According to PBEsol, Zn substituting for Ni (site 1 of 3) in Co2PdNi3 (P3m1) (under -3% of biaxial strain in the (0001) plane, 8.33% Zn) has an electronic DOS in a window of about ±0.4 eV centered on the Fermi energy of 1.155 states/eV per atom, a spin polarization near E_F of -59.69 %, a total magnetization of the cell of 20.23 Bohr magnetons and a largest local magnetic moment (spin contribution) of 1.712 Bohr magnetons.
According to LDA, a (0001) slab of silica (about 7 Å thick) has an EA of 5.33 eV.
At the PBEsol level, NaCl-type SmO (remark: doubtful) shows an electronic DOS in a window of about ±0.4 eV centered on the Fermi energy of 2.575 states/eV per atom and a spin polarization near E_F of 93.17 %.
At the PBEsol level, MoCo5W2 (Cmmm, No. 65) shows a V/N of 12.0 Å3/atom.
At the PBE+D3(BJ) level, a neutral missing Se atom (site 2 of 2) in 3R-indium monoselenide (28-atom cell) shows a calculated maximum gap around the Fermi energy of 0.586 eV and a calculated occupied-unoccupied gap of 0.586 eV. Experiment gives undoped InSe (γ, R3m) a band gap of 1.25 eV (single crystal, 298 K, PL peak energy, exfoliated multilayer flake about 20 nm thick, photoluminescence).
At the MACE-MPA-0 (machine-learned potential) level, Si6C3Sn2Ge (Cm, No. 8) shows a heat of formation of 0.34 eV per atom.
At the rigid-ion Morse (force field) level, SiGe3O8 (P3, No. 143) shows a maximum phonon frequency at Γ (simulation cell) of 1104 1/cm.
At the PBEsol level, neutral Pt on the Ge site in PdPtGeSi (Pmn2_1, No. 31) (32-atom cell, from the pure elements) shows an E_f of 0.52 eV.
According to r2SCAN, a neutral O self-interstitial in SnSiO4 (C222_1, No. 20) (24-atom cell) has a largest displacement of a host atom of 1.024 Å.
At the HSE06@PBE level, SnOS (P2_13, No. 198) shows a calculated maximum gap around the Fermi energy of 0.846 eV and a calculated occupied-unoccupied gap of 0.846 eV.
According to PBEsol, Zn3CdMgO5 (Cm, No. 8) has an average nearest-neighbor distance around Mg (CN = 4) of 1.969 Å and an average nearest-neighbor distance around Cd (CN = 4) of 2.187 Å.
According to PET-OMat-S (machine-learned potential), Nb3Hf5C8 (P4/mmm, No. 123) has a heat of formation of -0.83 eV per atom.